First-principles data

compound & symmetry & theory & result \\
\hline
CaAuF6 & P-1 & r²SCAN & electron effective mass 10.00 m_e \\
As1 Mn1 Pd1 & Pnma & r²SCAN & magnetisation 0.97 T; spin polarisation at Fermi level 89 % \\
TlMoH2Cl8 & P-1 & r2SCAN+U+rVV10 & mean Bader charge (Tl) 0.84 e; mean Bader charge (Mo) 2.17 e; mean Bader charge (H) 0.38 e; mean Bader charge (Cl) -0.47 e \\
Al2 La1 Si1 Zn1 & I4mm & r²SCAN & volume 19.4 Å³/atom \\
Cu1 In2 P1 S2 & I-4m2 & r²SCAN & nearest neighbours (Cu–S) 2.33 Å; nearest neighbours (In–S) 2.51 Å; nearest neighbours (In–P) 2.53 Å \\
Ti5S8 & C2/m & r²SCAN & log moment slope with log volume 13.8; hydrostatic bulk modulus 72.3 GPa \\
Au1 Ba1 La1 S3 & Pnma & r2SCAN+rVV10 & mean Bader charge (Ba) 1.50 e; mean Bader charge (La) 1.88 e; mean Bader charge (Au) -0.09 e; mean Bader charge (S) -1.10 e \\
Ag2 As1 Au1 S4 & I-4 & HSE & calculated least direct gap 0.91 eV; calculated band gap with spin-orbit coupling 0.82 eV; calculated least direct gap with spin-orbit coupling 0.82 eV \\
Cu1 Sc2 Si1 & Amm2 & r²SCAN & volume 18.3 Å³/atom \\
F1 In1 Te1 & P2$_1$/m & r2SCAN+rVV10 & elastic constant (C11) 60.9 GPa; elastic constant (C12) 29.8 GPa; elastic constant (C13) 10.8 GPa; elastic constant (C22) 77.7 GPa; elastic constant (C23) 8.0 GPa; elastic constant (C33) 26.2 GPa \\
Au1 La4 Pt3 & Pmm2 & r²SCAN & permittivity at 633 nm (ε1) -0.28; permittivity at 633 nm (ε2) 10 \\
C2 Cl9 P1 & R-3m & r2SCAN+rVV10 & mean Bader charge (C) 0.17 e; mean Bader charge (P) 2.14 e; mean Bader charge (Cl) -0.28 e \\
As2 Se5 Sn2 & P-3m1 & r2SCAN with spin–orbit coupling & valence spin splitting 0.00 meV; valence spin splitting coefficient α 0.00 eV Å; conduction spin splitting 0.00 meV; conduction spin splitting coefficient α 0.00 eV Å \\
Bi15 O24 Y1 & Pm & r²SCAN & distance to the next valence band 0.02 eV \\
Ba3 La3 Sc1 Te8 & R-3m & r2SCAN+rVV10 & reflectance (450 nm) 29 %; reflectance (550 nm) 21 %; reflectance (633 nm) 17 %; reflectance (650 nm) 16 % \\
Al1 Mg1 Sr2 & Fm-3m & r²SCAN & interband ε2 (3 eV) 5.0; interband ε2 (5 eV) 1.9 \\